{"compound": "Cr1 Ir2 Ni2", "space_group": "Immm, No. 71", "method": "DFT (r2SCAN)", "principal component of the electric field gradient at the iridium site [×10²¹ V/m²]": -7.42, "EFG asymmetry parameter η at the Ir site": 0.55, "absolute value of the nuclear quadrupole coupling constant of iridium [MHz]": 146, "highest ν_NQR(Ir) [MHz]": 76.7}
{"compound": "Au2 Pt1 Y8", "space_group": "C2/m, No. 12", "method": "DFT (r2SCAN)", "net magnetization [μ_B/atom]": 0.0}
{"compound": "Ca2Mn2N3", "space_group": "C2/m", "method": "r²SCAN + SOC", "manganese orbital moment m_orb for the [0.42 0 1] spin direction [μB]": -0.010, "Mn orbital moment for magnetization along the b axis [μB]": 0.000}
{"compound": "BaMg2Sn2", "space_group": "P4/nmm", "system": "holes", "method": "r²SCAN + SOC", "remark": "The undoped crystal's own electrons and holes change the coefficient by 10 μV/K or more up to 10²¹ per cm³ at 300 K, up to 10²¹ at 600 K and up to 10²¹ at 900 K, and the second set's often at heavier doping and lower temperature too. Those values, of which some even have their sign reversed, hang on the overlap, and on giving electrons and holes the same relaxation time. r2SCAN can close a real gap. HSE06 gives these bands no gap", "thermoelectric power (TEP) at 900 K with doping of 1e+20 per cubic centimetre [μV K⁻¹]": -1, "thermoelectric power (TEP) at 900 K with doping of 1e+21 per cubic centimetre [μV K⁻¹]": -12}
{"compound": "O3 Ti2", "space_group": "C2/c, No. 15", "method": "r²SCAN+U", "net magnetization [μ_B/atom]": 0.0}
{"compound": "NaBi2IrO6", "space_group": "P21/c", "method": "DFT (r2SCAN)", "principal component of the electric field gradient at the iridium site [×10²¹ V/m²]": 3.51, "EFG asymmetry parameter η at the Ir site": 0.76, "absolute value of the nuclear quadrupole coupling constant of iridium [MHz]": 69.3, "highest ν_NQR(Ir) [MHz]": 37.8}
{"compound": "Ga1 In1 Se2 Te2 Zn1", "space_group": "C2, No. 5", "method": "r²SCAN+rVV10", "√⟨u_a²⟩ of Se at 298 K [Å]": 0.105, "RMS atomic displacement (Se, b axis, 298 K) [Å]": 0.111, "square root of the c-axis mean-square displacement (MSD) of Se at 298 K [Å]": 0.112}
{"compound": "Pb(111)/monolayer BiOCl junction", "method": "r²SCAN+rVV10 with HSE06 band edges", "remark": "this method failed a lab check: a barrier's change between two contacts, against spectra", "n-type barrier height [eV]": -0.44}